DFT results

ScNi9Al2 (space group P4/mmm) by r²SCAN -> Im ε_inter at ħω = 0.5 eV 51, Im ε_inter at ħω = 0.75 eV 54, Im ε_inter at ħω = 1 eV 52, Im ε_inter at ħω = 1.25 eV 41, Im ε_inter at ħω = 1.5 eV 42, Im ε_inter at ħω = 2 eV 29
Ba3Cr2SbO9 (space group Ama2) by r2SCAN+U -> number of electrons in occupied 5p states per Ba atom 5.9, mean energy of the filled barium 5p states measured from the valence band edge -11.17 eV, number of electrons in occupied 3d states per Cr atom 4.1, mean energy of the filled chromium 3d states measured from the valence band edge -2.70 eV, number of electrons in occupied 5s states per Sb atom 0.6, mean energy of the filled antimony 5s states measured from the valence band edge -8.87 eV
C16H14IN5 (space group P21) by r2SCAN+rVV10 -> calculated minimum direct band gap 3.77 eV, calculated band gap in the presence of spin-orbit coupling 3.70 eV
MgZn3Al2 (space group C2/c) by r²SCAN -> σ_abs/V for a small spherical nanoparticle in water at λ = 400–700 nm 5.0 μm²/μm³, σ_abs/V for a small spherical nanoparticle in water at λ = 700–1350 nm 1.1 μm²/μm³
Na2FeF6 (space group I4/mmm) by r2SCAN+U -> total magnetic moment per atom 0.4 μB per atom
EuIr3Ge7 (space group R-3c) by r²SCAN -> total magnetic moment per atom 0.0 μB per atom
ScTiFe4 (space group F-43m) by r²SCAN -> V/N 14 Å^3/atom
La2Pd4InSb3 (space group P-4m2) by HSE06 -> calculated E_g 0.0 eV